Calculated properties

An O atom (in C6H15O6Si; bonded to 2 O) of the adsorbed product of the step O-Si(OEt)3* + O3 → O-Si(OEt)2(OCHMe-OOOH)* (earlier: Si(OEt)4 binds at O-H and loses OEt as EtOH) on α-cristobalite SiO2(101) with 4.9 single silanols per nm² (coverage 0.61 per nm²) was studied in PBEsol ΔSCF on r2SCAN+rVV10 geometries (remark: not checked against measurements; the product may have lower forms; less sure, as electrons probably drifted into a level that the hole pulls down), where its core-level O 1s binding-energy shift relative to O bonded to 2 O in gaseous O$_{3}$ equals -6.27 eV.
Within r2SCAN+rVV10//rev-vdW-DF2, H2O adsorbed on Ru(0001) precovered with 0.6 cymene per nm² (1.59 nm² cell, cymene: p-cymene) (remark: the same calculation in rev-vdW-DF2 missed its lab check on clean surfaces) is found to have a chemisorption or physisorption energy (negative if bound) of -0.67 eV.
A C atom (bonded to H, C and Co, and to 3 Cu of the surface) of intact adsorbed dicobalt hexacarbonyl tert-butylacetylene on bare Cu(111) slab (adsorbed at an areal density of 0.67/nm²) was studied in r2SCAN+rVV10 (remark: partly dissociated, with a bond stretched by over 18%), where its length of the C–H bond equals 1.11 Å, its carbon–carbon bond length equals 1.43 Å, its length of the C–Co bond equals 2.17 Å, its length of the shortest bond from carbon to surface copper equals 2.08 Å, its longest C–Cu bond length to the surface equals 2.37 Å and its height above the topmost non-hydrogen atom of the adsorbate-free surface equals 1.7 Å.
Within rev-vdW-DF2, SiH$_{3}$Cl* dissociation to SiH$_{2}$Cl* + H* on the Ti$_{5}$Si$_{3}$(0001) surface exposing both Si and Ti (remark: this method missed its lab check; the saddle has no imaginary mode on a rigid slab; the program warned about an electronic state; the barrier may be too low, as DFT didn't follow the whole path; it probably has a faster way to split) is found to have an apparent activation barrier, referenced to the gas-phase reactant of -2.31 eV.
Within DFT-HSE06, an iron interstitial in diamond-cubic Ge in Fd$\bar{3}$m (at the measured lattice, charge +1, spin 3/2, about C3v symmetry, nucleus: Ge with 4 Ge at 2.43 to 2.49 Å and 1 Fe at 2.57 Å, 2.57 Å from the atom with the most spin) (remark: the isotropic part lacks core polarization) is found to have a smallest-magnitude principal value of the ⁷³Ge hyperfine tensor of 0.54 MHz, a principal HFCC A(⁷³Ge), intermediate in magnitude of 0.54 MHz and a largest-magnitude principal value of the ⁷³Ge hyperfine tensor of 1.82 MHz.
RhO(CH$_{2}$CHCHCH$_{2}$) adsorbed on the Rh (100) facet was studied in optB88-vdW//rev-vdW-DF2 (remark: the same calculation in rev-vdW-DF2 missed its lab check), where its energy of formation from Rh(s), CH$_{4}$(g), H$_{2}$O(g) and H$_{2}$(g) equals 3.21 eV.
The magnesium–phosphorus complex ($\mathrm{Mg_{Si}}$–$\mathrm{P_{C}}$) in 4H-CSi in P6$_{3}$mc (4H polytype, charge -1, C3v symmetry, local vibrational mode: the highest of 5, mostly of atoms other than the defect's Mg, 2-fold degenerate) was studied in DFT-r2SCAN (remark: may lie within the host's longitudinal optical band), where its fraction of the mode's kinetic energy on a C atom 2.04 Å from the defect's Mg atom (largest fraction among 3 such atoms) equals 0.23, its squared amplitude of the normalized mass-weighted eigenvector on a C atom 2.04 Å from the defect Mg, 2nd largest of 3 such values equals 0.20 and its mode KE fraction on one C at 2.04 Å from defect Mg (3rd highest of 3 values) equals 0.19.
Within r2SCAN with HSE06 band edges, Y on In's site in InAl3P4 in P-43m (an ordered alloy) is found to have an only thermodynamically stable charge state of 0.00 e.
a single Al adatom on monolayer h-BN under 3% of biaxial tension was studied in transition-state theory on PBEsol with r2SCAN+rVV10's prefactor (remark: the same calculation in r2SCAN+rVV10 missed its lab check on barriers; only a scale, as the barrier is under 3 kT), where its surface-diffusion hop rate per path, lowest-barrier direction, 25 °C equals 2.4e+11 s⁻¹, its surface-diffusion hop rate per path, lowest-barrier direction, 100 °C equals 4.2e+11 s⁻¹, its surface-diffusion hop rate per path, lowest-barrier direction, 250 °C equals 8.2e+11 s⁻¹ and its surface-diffusion hop rate per path, lowest-barrier direction, 400 °C equals 1.2e+12 s⁻¹.
Within DFT-r2SCAN, yttrium diffusion by exchange with a vacancy in NTi$_{2}$ in P4$_{2}$/mnm (replacing titanium, with a titanium-site vacancy as its partner) (remark: this method missed its lab check) is found to have an extrinsic diffusion activation energy (fixed vacancy concentration) of 2.10 eV.
Within r2SCAN+rVV10, the band of the twist of SiH2 bonded to two O (mixed with the bend of OH bonded to two Zn; one mode per cell) at the reacting site after the step O-H* + O-SiH3* → (O)2SiH2* + H2 (earlier: SiH3(NiPr2) binds at O-H and loses NiPr2 as HNiPr2) on amorphous InGaZnO$_{4}$ surface carrying 6.9 × 10¹⁴ OH/cm² (1.2 nm² supercell) (remark: such values missed their lab check in r2SCAN+rVV10; one small patch, and a learned potential made the glass; the product may have lower forms) is found to have a wave number (harmonic) of 747 cm^-1 and a ν̃_harm with H replaced by ²H of 547 cm^-1.
Within PBEsol on HSE06 geometries, Al on Zr's site next to a vacancy of O in monoclinic ZrO2 in P21/c (charge 0, spin 1/2, on the O site with 3 Zr at a mean 2.09 Å, about C1 symmetry, nucleus: Zr with 6 O at 2.04 to 2.26 Å, with the most spin) (remark: hardly checked against measurements for such a metal; the orbital term is left out, and may be large; the isotropic part lacks core polarization) is found to have a b(⁹¹Zr) (axial hf coupling, A∥ = a + 2b) of -14.6 MHz.